{"formula": "SiOCH model surface of methylated a-SiO2 (2.8 Si-CH3/nm², 1.4 OH/nm²)", "case": "reaction O-H* + AlMe3 → O-AlMe2* + CH4 (AlMe3 = trimethylaluminium), 1.45 nm² cell, gas at 10 Pa", "xc": "transition-state theory on optB88-vdW//r2SCAN+rVV10", "remark": "not checked against measurements; one patch of a glass that a learned potential made; the slab may have a lower form", "Arrhenius-form activation energy for release of the gaseous product from the surface at 250 °C [eV]": 0.06, "common logarithm of k_des in s⁻¹ for the volatile product at 250 °C": 12.8}